{"compound": "SiH3Cl_ads on molybdenum (110)", "method": "detailed balance with unit sticking on optB88-vdW//rev-vdW-DF2", "remark": "the same calculation in rev-vdW-DF2 missed its lab check on binding energies; some starts fell apart, so it may be short-lived", "log10 of the rate constant for desorption in s⁻¹ at 200 °C": -8.5, "log10 of the rate constant for desorption in s⁻¹ at 300 °C": -4.2, "log10 of the rate constant for desorption in s⁻¹ at 400 °C": -1.2}
{"compound": "NO adsorbed on Ru(0001)", "method": "detailed balance with unit sticking on rev-vdW-DF2", "remark": "this method missed its lab check on binding energies", "log10 of the rate constant for desorption in s⁻¹ at 200 °C": -13.3, "log10 of the rate constant for desorption in s⁻¹ at 300 °C": -8.1, "log10 of the rate constant for desorption in s⁻¹ at 400 °C": -4.5}